{"compound": "C-type FeP3O9", "system": "(010) surface plane, top layer FeO, then O", "method": "r2SCAN+U", "surface energy [J m⁻²]": 1.33}
{"compound": "Ag2Cr2GeS6", "space_group": "C2/m", "system": "(001) surface plane, top layer half a layer of Ag, then 3 S", "method": "r²SCAN", "surface energy [J m⁻²]": 0.54}
{"compound": "Cs2Li3I5", "space_group": "C2/m", "system": "(010) surface, ending in Cs2Li3I5 over Cs2Li3I5", "method": "r2SCAN+rVV10", "surface energy [J m⁻²]": 0.21}
{"compound": "sinoite (Si2ON2)", "system": "(100) surface plane, top layer half a layer of O, then Si", "method": "r²SCAN", "surface energy [J m⁻²]": 2.72}
{"compound": "Y2MgHfO6", "space_group": "P21/c", "system": "(10-1) surface, ending in 2 O over O", "method": "r²SCAN", "surface energy [J m⁻²]": 1.64}
{"compound": "YSc3O", "space_group": "P21/c", "system": "(100) surface plane, top layer Y, then Sc", "method": "r²SCAN", "surface energy [J m⁻²]": 1.22}
{"compound": "K2NiZr2F12·6H2O", "space_group": "P21/c", "system": "(001) surface plane, top layer H, then 2 F", "method": "r2SCAN+U", "surface energy [J m⁻²]": 0.36}
{"compound": "LiHg3", "space_group": "P63/mmc", "system": "(0001) surface plane, top layer LiHg3, then LiHg3", "method": "r²SCAN", "surface energy [J m⁻²]": 0.42}
{"compound": "BaLaAgS3", "space_group": "Cmcm", "system": "(011) surface, ending in Ag over S", "method": "r2SCAN+rVV10", "surface energy [J m⁻²]": 0.65}
{"compound": "Cd2ZnS3", "space_group": "Imm2", "system": "(010) surface plane, top layer CdS, then ZnS", "method": "r²SCAN", "surface energy [J m⁻²]": 0.49}
{"compound": "Sr2Zr7O16", "space_group": "R-3", "system": "(11-23) surface plane, top layer 2 O, then 3 O", "method": "r²SCAN", "surface energy [J m⁻²]": 0.95}
{"compound": "BaGe2", "space_group": "Pnma", "system": "(101) surface, ending in Ge over BaGe3", "method": "r²SCAN", "surface energy [J m⁻²]": 0.54}
{"compound": "CaVO2", "space_group": "R-3m", "system": "(21-34) surface plane, top layer CaVO2, then CaVO2", "method": "r2SCAN+U", "surface energy [J m⁻²]": 1.54}
{"compound": "BaMg2(PO4)2", "space_group": "R-3", "system": "(0001) surface, ending in half a plane of Ba over O", "method": "r²SCAN", "surface energy [J m⁻²]": 0.72}
{"compound": "MnSeO3", "space_group": "P21/c", "system": "(010) surface, ending in Se (out of SeO) over half a plane of Mn2O4, O (out of SeO), O, Mn, O, SeO, SeO, O, Mn, O and SeO", "method": "r2SCAN+U", "surface energy [J m⁻²]": 0.37}
{"compound": "PrMoO4Br", "space_group": "P-1", "system": "(001) surface plane, top layer Br, then O", "method": "r²SCAN", "surface energy [J m⁻²]": 0.46}